First-principles data

r²SCAN run on SrBaPBr in R3m (remark: doubtful) finished: hole conductivity effective mass (directional harmonic mean) = 1.759 m0
r2SCAN+rVV10 run on Ti3Pd3Ge2Si in Imm2 finished: calculated min. direct gap = 0.948 eV
r²SCAN run on Al₅Rh₂Hf in Cm finished: mean distance d_avg of the 14 nearest atoms from the Hf site = 2.987 Å
SevenNet-0 (machine-learned potential) run on Mo₃W₄ in R3̄m finished: elastic constant C11 = 313.4 GPa, elastic constant C12 = 313.6 GPa, elastic constant C13 = 270.2 GPa, elastic constant C33 = 327.1 GPa, elastic constant C44 = 14.30 GPa
SevenNet-l3i5 (machine-learned potential) run on Cu₁₆Rh₄TiTa₃ in P4̄3m, under an applied pressure of 6 GPa finished: average volume per atom = 12.5 Å³ per atom
HSE06@PBE run on Hf₂LaKO₆ in Amm2 finished: calculated min. direct gap = 5.738 eV
SevenNet-0 (machine-learned potential) run on Hg₂CdMgSe₄ in I4̄2m, biaxially strained by +1% in the (110) plane finished: energy difference ΔE with respect to the unstrained lattice = 1.158 meV atom⁻¹, mean in-plane stress (negative in compression) = 0.626 GPa
r²SCAN run on Y₅Se₄S in I4/mmm, with the lattice vectors of La₅Se₄S finished: average distance from each atom to its closest neighbor = 2.912 Å, mean distance d_avg of the 6 nearest atoms from the Y site = 3.044 Å
PET-OMat-S (machine-learned potential) run on Mo₃Ta₅ in P4/mmm finished: Voigt–Reuss–Hill shear modulus = 55.82 GPa, E_VRH = 154.0 GPa, elastic constant C11 = 326.4 GPa, elastic constant C12 = 154.7 GPa, elastic constant C13 = 156.8 GPa, elastic constant C33 = 321.8 GPa
HSE06 run on Sn₄Ni₃ in C2/m finished: calculated bandgap = 0.00 eV; vs expt.: band gap = 0 eV (metallic, no gap)
EAM (force field) run on Co₆TiTa in Pmm2, biaxially strained by -1% in the (001) plane finished: energy difference ΔE with respect to the unstrained lattice = 2.040 meV atom⁻¹, mean in-plane stress (negative in compression) = -2.657 GPa
MACE-MPA-0 (machine-learned potential) run on TiZrSnBaO₆ in P4mm, biaxially strained by -0.75% in the (001) plane finished: energy difference ΔE with respect to the unstrained lattice = 0.787 meV atom⁻¹, mean in-plane stress (negative in compression) = -1.110 GPa
PBEsol run on TaZr₅Si₄ in P4/m, (001) biaxial strain, ε_∥ = +2.4%, ε_⊥ = 0 finished: density of states within about 0.2 eV of the Fermi energy = 0.656 states/eV per atom, energy difference ΔE with respect to the unstrained lattice = 22.00 meV atom⁻¹, mean in-plane stress (negative in compression) = 8.138 GPa
r²SCAN run on PtZrSi₃ in P2/m, with the lattice vectors of ZrNiSi₃ finished: density of states within about 0.2 eV of the Fermi energy = 0.201 states/eV per atom
PBEsol+D3(BJ) run on La₂Cs₂SSe₃ in P3m1 finished: effective mass of electrons = 0.54 m0
PBEsol run on Ni₃IrTi₃Si₅ in R3m finished: average volume per atom = 14.5 Å³ per atom